Task: estimate the r²SCAN+U result for MoCu3La4O12 (space group P21/m).
Answer: calculated Eg^dir 1.54 eV

Task: estimate the HSE06 result for Zn4Ag3RbF12 (space group Im-3).
Answer: calculated Eg^dir 3.84 eV and bandgap calculated with spin–orbit coupling (SOC) 3.77 eV

Task: estimate the HSE06 result for RhInF6 (space group C2/m).
Answer: calculated Eg^dir 4.06 eV and bandgap calculated with spin–orbit coupling (SOC) 3.98 eV

Q: What does HSE06 give for Ga2Mn3Br8 (space group C2/m)?
A: The calculated Eg^dir is 3.94 eV.

Q: What does HSE06 give for CsK2AgO (space group P4/mmm)?
A: The calculated Eg^dir is 1.10 eV, the bandgap calculated with spin–orbit coupling (SOC) is 0.89 eV and the calculated direct gap Eg,dir with spin-orbit coupling included is 1.09 eV.

Task: estimate the HSE06 result for BeK2Se2 (space group Ibam).
Answer: calculated Eg^dir 3.98 eV and bandgap calculated with spin–orbit coupling (SOC) 3.76 eV

Task: estimate the HSE06 result for BiAsTe3 (space group P21/m).
Answer: calculated Eg^dir 1.13 eV, bandgap calculated with spin–orbit coupling (SOC) 0.39 eV and calculated direct gap Eg,dir with spin-orbit coupling included 0.53 eV

Q: What does r²SCAN+rVV10 give for Bi2AgCl8 (space group P-1)?
A: The calculated Eg^dir is 0.71 eV and the bandgap calculated with spin–orbit coupling (SOC) is 0.69 eV.